crystal	space group	system	functional	remark	result
pristine AlN (10$\bar{1}$0) facet	-	intact adsorbed hexafluorobutadiene, coverage 1.08 per nm²	r2SCAN on r2SCAN+rVV10 geometries	at best metastable, as a reacted form is lower	ΔVL on adsorption with respect to the adsorbate-free substrate 0.45 eV
adsorbate-free GaN(10$\bar{1}$0)	-	ordered monolayer of the phosphonic acid C7H9O3P (R-PO(OH)2 → RPO3H* + H*, R = benzyl, H* on a surface anion), 2.43 molecules per nm², 2 per cell	rev-vdW-DF2	protons moved, so the layer isn't quite the equation's product	average number of bonds anchoring the adsorbate to the surface 2 per molecule; mean bond length between adsorbate O and surface Ga 1.88 Å
the aqueous cleavage of the Si-N bond of Si(NH2)2(OH)-NH2 (a cluster model of silicon nitride) by two HF	-	3 further explicit waters, etchant at 1 mol/L, its parts already together, associative path	ωB97M-V/SMD//B3LYP-D4	this method missed its lab check	electronic energy of the reactant complex relative to the isolated reactants -76.4 kJ/mol; ΔE‡_el (separated reactants → TS1, Si-F bond formation) -64.6 kJ/mol; electronic energy of formation of the first intermediate (adduct) from the isolated reactants -128.7 kJ/mol; electronic energy ΔE of the second TS (transfer of H) measured from the separated reactants -124.7 kJ/mol; electronic energy change on forming the second intermediate (an adduct) from the isolated reactants -173.8 kJ/mol; TS3 electronic energy (Si-N bond breaks, vs. free reactants) -114.8 kJ/mol
a free-standing (101) film of 6 cation layers cut from anatase (I41/amd) TiO2	-	2×1 cell, bare, doped with 1 Ge for Ti per 39 Å² cell, dopants in the second cation layer	one-shot HSE06 on r2SCAN+rVV10 orbitals and geometries	not checked against measurements; one-shot gaps come out too wide in this compound; the k-mesh can miss a band edge	electron affinity E$_{ea}$ of the film face nearer the dopant atoms 4.19 eV; EA (far face) 4.22 eV; computed bandgap energy (counting any surface states) 4.2 eV
gas-phase dissociative electron attachment e⁻ + Pd(NH2)(acac) → Pd(acac) + NH2⁻	-	acac: acetylacetonato	PBE0-D3(BJ)//ωB97X-D3(BJ)	not checked against measurements	thermodynamic threshold energy at 0 K 1.60 eV
Si(100)-(2×1):I with one I per dimer atom	-	etch step (*Si)2(*SiI)SiI + H2O(g) → (*Si)2(*SiI)Si(OH) + HI(g) (H2O replacing I), 1.18 nm² cell	HSE06-D3(BJ)//r2SCAN+rVV10	includes the strain of a crowded layer; its k-points omit Γ, so the gap may be too wide	computed electronic gap of the starting thin slab model, counting surface states 1.84 eV; slab valence band maximum (VBM) including surface states, relative to vacuum, before reaction -5.86 eV; lowest unoccupied orbital energy of the initial slab on the absolute vacuum scale -4.01 eV; computed HOMO–LUMO gap of the thin slab at the transition state, including surface states 1.81 eV; computed E$_{g}$ (thin slab with surface states, after the step, any gaseous product desorbed) 1.80 eV; top of the slab's occupied states relative to vacuum at the end of the step, with any evolved gas removed -5.81 eV
a-InZnO (In:Zn = 1:5)	-	O vacancy holding one H (charge +1)	r2SCAN	not checked against measurements; a learned potential made the glass; without the cell's charged background, about 0.2 eV higher per unit of positive charge; with the core hole its sign may differ; some sites include a lasting rearrangement of the glass	initial-state O 1s binding energy shift (averaged over O atoms within 4 Å of the defect, relative to the same atoms in the defect-free structure, mean of 19 sites) 0.09 eV; ΔBE(O 1s) (initial state, with defect minus without for the same atoms, mean over O at r ≤ 4 Å from the defect, min over 19 sites) -0.21 eV; initial-state O 1s binding energy shift (averaged over O atoms within 4 Å of the defect, relative to the same atoms in the defect-free structure, maximum of 19 sites) 0.24 eV
cubic OsAl	Pm$\bar{3}$m, no. 221	vacancy-assisted Hf migration, on Al's site, paired with a vacancy of Al, rich limits set by the pure elements or spontaneous vacancies, ignoring other compounds	PBEsol on r2SCAN geometries	the same calculation in r2SCAN missed its lab check; diffusion in real samples may be far faster	diffusion activation energy at the equilibrium vacancy concentration under Os-rich conditions 6.40 eV; diffusion activation energy at the equilibrium vacancy concentration under Al-rich conditions 7.11 eV
further O atom added to Mo(321) with an existing O coverage of 18.9 atoms nm⁻²	-	1.11 nm² cell	r2SCAN+rVV10//rev-vdW-DF2	the same calculation in rev-vdW-DF2 missed its lab check on clean surfaces; the surface itself rearranges; the layer rearranges into a higher form than its reference, and a lower one may exist; an adsorbed state may be short-lived; the layer has a lower arrangement that the search missed; may include a further rebuilding of the surface	ΔE$_{form}$ (ref. H$_{2}$O(g) and H$_{2}$(g)) 0.31 eV; weakening of adsorption relative to the clean surface (positive if weaker) 2.26 eV
a-InGaO (In:Ga = 2:1)	-	O atom (bonded to 4 In; 2.62 Å from the defect) at interstitial H (charge -1; as a hydroxyl; nearest metals In at 2.5 Å, In at 2.7 Å, In at 2.7 Å, In at 2.7 Å and In at 2.8 Å)	r2SCAN	such values missed their lab check; a learned potential made the glass; metals trap two of the electrons, and in HSE06 such forms are almost never as stable as charge +1; includes a lasting rearrangement of the glass	¹⁷O quadrupole coupling C_Q (eQV_zz/h) 1.75 MHz; electric-field-gradient (EFG) asymmetry η 0.73
bare Co(0001)	-	surface Co atom (bonded to H and 9 Co; level with the adsorbate-free surface's top heavy atom; one of 2 alike) beside the adsorbed product of the step AlHMe2 → AlMe2* + H*, coverage 1.19 per nm²	PBEsol ΔSCF on r2SCAN+rVV10 geometries	its lab check passed, but had no case like this; its calibration, in a metal, may not carry over; the product may have lower forms; about the mean of a spin-split line	Co 2p3/2 BE (vs. E$_{F}$, one-point calibration to experiment) 778.19 eV
bare Si0.5Ge0.5(100), with buckled dimers (p(2×2))	-	one impact of a neutral 15 eV Ar atom, incident along the normal, aimed at a point 0.1 Å from the highest Si atom, on a line that passes 0.10 Å from Si 0.9 Å below the top and 1.97 Å from Ge 3.1 Å below the top, slab at 0 K	r2SCAN molecular dynamics	one trajectory, not a mean	largest depth attained by Ar along the inward normal from the uppermost host atom (negative above it) -0.28 Å; nearest approach of the impinging particle to any germanium atom 2.54 Å; nearest approach of the impinging particle to any silicon atom 1.64 Å; max. recoil KE of any Si slab atom 8.85 eV; max. recoil KE of any Ge slab atom 3.95 eV
C11b-MoSi$_{2}$ (112)[1$\bar{1}$0] STGB with interstitial O	-	one solute atom per 0.82 nm²	PBEsol	not checked against measurements	ΔW$_{sep}$ per solute atom (Rice-Wang), solute at the most stable site of either fracture surface, negative for embrittlement -2.55 eV
hexagonal GeO$_{2}$	-	Al–Si defect pair (Al$_{Ge}$–Si$_{Ge}$), charge 0, spin 1/2, about C1 symmetry, nucleus: Al with 4 O at 1.70 to 1.87 Å, part of the defect, 1.87 Å from the atom with the most spin	r2SCAN on HSE06 geometries	HSE06, which gave the structure, may spread the hole too far; the isotropic part lacks core polarization	²⁷Al Fermi contact coupling A$_{iso}$ -26.2 MHz; axial part b of the aluminum-27 hyperfine interaction (A∥ = A$_{iso}$ + 2b) 0.52 MHz
sapphire (Al$_{2}$O$_{3}$)	-	Ga–vacancy defect pair (Ga$_{Al}$–Vac$_{O}$), charge +1, spin 1/2, about C1 symmetry, nucleus: Ga with 5 O at 1.90 to 2.06 Å, part of the defect and with the most spin	PBEsol on HSE06 geometries	this charge is never the stable one	⁶⁹Ga quadrupole coupling constant 20.8 MHz; net spin within the atom's Voronoi cell 0.299 electrons
free-standing (101) slab of polar orthorhombic (Pca21) Hf$_{0.5}$Zr$_{0.5}$O$_{2}$ with 8 cation layers	-	polar axis c, Hf and Zr in alternate planes, with 1 HCl taken up on each face per 37 Å² cell	one-shot HSE06 on r2SCAN+rVV10 orbitals and geometries	not checked against measurements; it may have no barrier to the lower form; sensitive to the arrangement of H; only metastable; the k-mesh can miss a band edge	bulk-referenced electron affinity (positive polarization face) 2.15 eV; EA (bulk band edge, negative polar face) 4.09 eV
m-HfO$_{2}$	-	substitutional As on the O site, threefold O site, charge +1, As relaxed off the site, like an interstitial beside a vacancy, no free-carrier scattering, 1e20 defects/cm³, axes a < b < c	HSE06 (partly with r2SCAN force constants) + T-matrix and Boltzmann transport	the same calculation in r2SCAN missed its lab check on dopants that give free carriers; the defect's scattering is probably a little low; the host's anharmonic force constants fit less well than usual	κ$_{L}$ along a at room temperature 9.72 W m⁻¹ K⁻¹; κ$_{L}$ along b at room temperature 9.91 W m⁻¹ K⁻¹; lattice contribution to the thermal conductivity normal to both the a and b axes at room temperature 8.46 W m⁻¹ K⁻¹
anatase TiO$_{2}$ (101) (bulk I41/amd, free-standing slab, 6 cation layers)	-	2×1 cell, bare, doped with 2 Ga for Ti and 1 O vacancy per 39 Å² cell, dopants in the second cation layer	one-shot HSE06 on r2SCAN+rVV10 orbitals and geometries	not checked against measurements; one-shot gaps come out too wide in this compound; the k-mesh can miss a band edge	electron affinity E$_{ea}$ of the film face nearer the dopant atoms 4.10 eV; EA (far face) 4.19 eV; computed bandgap energy (counting any surface states) 4.2 eV
gaseous MoF4(NH2)	-	name: amidotetrafluoromolybdenum	binary-encounter-Bethe (BEB) theory on G0W0 levels//ωB97X-D3(BJ)	not checked against measurements	electron-impact total ionization cross section (TICS) at 10 eV 0.00355 Å²; electron-impact total ionization cross section (TICS) at 12 eV 0.0787 Å²; electron-impact total ionization cross section (TICS) at 15 eV 0.440 Å²; electron-impact total ionization cross section (TICS) at 20 eV 2.34 Å²; electron-impact total ionization cross section (TICS) at 30 eV 5.89 Å²; electron-impact total ionization cross section (TICS) at 50 eV 9.53 Å²
monoclinic ZrO$_{2}$	-	Hf–La defect pair (Hf$_{Zr}$–La$_{Zr}$), charge 0, spin 1/2, about C1 symmetry, nucleus: O with 3 Zr at 2.06 to 2.16 Å, 4.96 Å from the atom with the most spin	PBEsol on HSE06 geometries	a lower, rearranged state exists	¹⁷O isotropic hyperfine coupling constant -1.23 MHz; anisotropic part b of the ¹⁷O hyperfine interaction (A∥ = a$_{iso}$ + 2b) -3.73 MHz; ¹⁷O quadrupole coupling constant -0.56 MHz; net spin within the atom's Voronoi cell 0.023 electrons
a-GaZnO (Ga:Zn = 1:1)	-	O atom (bonded to 2 Ga and 1 Zn; 3.83 Å from the defect) at an O vacancy (charge 0; the missing O was bonded to 2 Ga and 2 Zn; nearest metals Ga at 1.2 Å, Ga at 1.6 Å, Zn at 2.4 Å, Zn at 2.4 Å and Zn at 3.4 Å)	LAK on r2SCAN geometries	such values missed their lab check; a learned potential made the glass	¹⁷O quadrupole coupling C_Q (eQV_zz/h) 4.88 MHz
amorphous In-Ga oxide (In:Ga = 3:1)	-	Ga atom (bonded to 4 O; to 6 O without the defect; 2.07 Å from the defect) at an O vacancy (charge +2; the missing O was bonded to 2 In and 1 Ga; nearest metals Ga at 2.1 Å, In at 2.5 Å, In at 2.7 Å, In at 3.1 Å and In at 3.2 Å)	r2SCAN	not checked against measurements; a learned potential made the glass; without the cell's charged background, about 0.2 eV higher per unit of positive charge; with the core hole its sign may differ	Ga 1s binding energy shift without final-state effects, relative to the Ga average in the defect-free film 0.11 eV; change in the atom's initial-state Ga 1s binding energy on introducing the defect 0.09 eV
B1 MgO	-	substitutional Zr on the Mg site, charge +1, spin 1/2, about D4h symmetry, nucleus: Mg with 6 O at 2.07 to 2.14 Å, 3.02 Å from the atom with the most spin, mean of 4 alike	DD-PBE0 on HSE06 geometries	the isotropic part lacks core polarization	A$_{iso}$(²⁵Mg) 0.77 MHz; axial component b of the ²⁵Mg hyperfine tensor (A$_{∥}$ = A$_{iso}$ + 2b) -0.16 MHz
a-InZnO (In:Zn = 2:1)	-	O atom (bonded to 3 In and 1 Zn at 1.92 to 2.47 Å), defect-free, quenched sample 5	r2SCAN with semicore states	such values missed their lab check; a learned potential made the glass	¹⁷O quadrupole coupling C_Q (eQV_zz/h) 1.15 MHz